compound & symmetry & functional & remark & result \\
\hline
cubic AlHfIrNi & F$\bar{4}$3m, No. 216 & r²SCAN & - & calculated energy gap 0.00 eV \\
rhombohedral CrFe$_8$Nb$_3$ & R3m, No. 160 & r²SCAN & - & plasma frequency 2.56 eV; rms electron group velocity at E$_F$ 2.34 ×10⁵ m/s; product of resistivity and mean free path 19.4 ×10⁻¹⁶ Ω m²; min. plasma freq. 2.30 eV; ω$_p$,max 2.68 eV; ρ × λ (best axis) 17.3 ×10⁻¹⁶ Ω m² \\
rhombohedral Li$_4$O$_8$Pt$_3$ & R$\bar{3}$m, No. 166 & r²SCAN & - & average electron effective mass 1.20 mₑ \\
Ba3Al(BO3)3 & R-3 & r2SCAN shifted to the HSE06 gap & - & E$_{onset}$ (direct absorption, α = 1/μm) 6.58 eV; calculated absorption threshold measured from the band-gap energy 0.24 eV; E$_{onset}$ (direct absorption, α = 10/μm) 6.92 eV; 589 nm absorption coefficient due to k-conserving transitions 0.00 per μm; ideal solar cell efficiency η (thickness L = 0.5 μm, direct absorption) 0.0 % \\
Rb2Ca2US6 & C2/m & r2SCAN+rVV10 & - & calculated smallest direct gap including spin–orbit coupling (SOC) 1.18 eV \\
LaPd2Al2 & I4/mmm & r²SCAN & - & lanthanum 5d density of states at the Fermi energy per eV per lanthanum atom 1.03; lanthanum 4f density of states at the Fermi energy per eV per lanthanum atom 0.095; palladium 4d density of states at the Fermi energy per eV per palladium atom 0.26; aluminum 3p density of states at the Fermi energy per eV per aluminum atom 0.69 \\
tetragonal Ba$_2$GePt$_4$Zn$_3$ & P$\bar{4}$m2, No. 115 & r²SCAN & elastically unstable & crystal density 10.6 g/cm^3 \\
MgNiRhGe & F-43m & r²SCAN & - & optical dielectric constant (real part, 633 nm) 0.80; imaginary permittivity ε″ at 633 nm 13 \\